When PbHgS (space group P2_1/m, monoclinic) (temperature: 600, bands: hse06, doping: 20) is calculated with Boltzmann transport with scattering in proportion to the density of states (r2SCAN's bands fitted to HSE06's, with spin-orbit coupling), the Seebeck coefficient at 600 K and an electron concentration of 10²⁰ cm⁻³ with a scattering rate proportional to the density of states is -89 uV/K and the thermoelectric power for 10²⁰ holes/cm³ at 600 K in the DOS scattering model is 144 uV/K.
We ran Boltzmann transport with scattering in proportion to the density of states (r2SCAN's bands fitted to HSE06's, with spin-orbit coupling) on WB4 (space group P63/mmc) (temperature: 600, bands: hse06, doping: 20) and found that its Seebeck coefficient at 600 K and an electron concentration of 10²⁰ cm⁻³ with a scattering rate proportional to the density of states is -35 uV/K and its thermoelectric power for 10²⁰ holes/cm³ at 600 K in the DOS scattering model is -30 uV/K.
When ZrTeS (space group C2/m) (temperature: 600, bands: hse06, doping: 20) is calculated with Boltzmann transport with scattering in proportion to the density of states (r2SCAN's bands fitted to HSE06's, with spin-orbit coupling), the Seebeck coefficient at 600 K and an electron concentration of 10²⁰ cm⁻³ with a scattering rate proportional to the density of states is -32 uV/K and the thermoelectric power for 10²⁰ holes/cm³ at 600 K in the DOS scattering model is 69 uV/K.
We ran Boltzmann transport with scattering in proportion to the density of states (r2SCAN's bands fitted to HSE06's, with spin-orbit coupling) on BaTe2 (space group I4/mmm, tetragonal) (temperature: 600, bands: hse06, doping: 20) and found that its Seebeck coefficient at 600 K and an electron concentration of 10²⁰ cm⁻³ with a scattering rate proportional to the density of states is -173 uV/K and its thermoelectric power for 10²⁰ holes/cm³ at 600 K in the DOS scattering model is 125 uV/K.